Sc₃CoNi₂ [P4/mmm] by SevenNet-0 (machine-learned potential) -> lowest zone-center optical phonon frequency (negative if imaginary) 76.84 cm-1
HgPb₃Se₃Te [R3m], at 8 GPa by DFT (PBEsol) -> lowest zone-center optical phonon frequency (negative if imaginary) 32.66 cm-1
Rb₂InBiI₆ [R3̄], -2.4% biaxial strain in the (11-20) plane by DFT (PBEsol) -> lowest zone-center optical phonon frequency (negative if imaginary) 16.58 cm-1
PbCdSSe [R3m] by DFT (PBEsol) -> lowest zone-center optical phonon frequency (negative if imaginary) 64.82 cm-1
Co₃Si₂ [R3̄m], on the lattice of Co3Ge2 by DFT (PBEsol) -> lowest zone-center optical phonon frequency (negative if imaginary) 80.64 cm-1
Sr₂SnI₆ [C2/m] by HSE06+D3(BJ) -> lowest zone-center optical phonon frequency (negative if imaginary) 17.83 cm-1
GdFe2 [F-43m] by DFT (PBEsol) -> lowest zone-center optical phonon frequency (negative if imaginary) 134.4 cm-1
Ga6N3PAs2 [P31m] by PET-OMAD-S (machine-learned potential) -> lowest zone-center optical phonon frequency (negative if imaginary) 76.35 cm-1